{"formula": "Ba2ZrTiO6", "sg": "Fm-3m", "case": "-1.5% strain applied along the [111] axis", "xc": "TPSS", "hole mass (harmonic mean over directions) [m_e]": 1.222}
{"formula": "Zn5S2SeTe2", "sg": "C222_1", "xc": "DFT-LDA", "hole mass (harmonic mean over directions) [m_e]": 0.246, "energy relative to the Imm2 order [meV/atom]": -1.328}
{"formula": "K2NaCl3", "sg": "I4/mmm", "case": "-3% equibiaxial strain in (001), other strain components zero", "xc": "WC", "hole mass (harmonic mean over directions) [m_e]": 1.733}
{"formula": "WTeMo2O12", "sg": "Cm", "case": "-0.5% biaxial strain in the (001) plane", "xc": "DFT (PBEsol)", "remark": "doubtful", "hole mass (harmonic mean over directions) [m_e]": 1.552}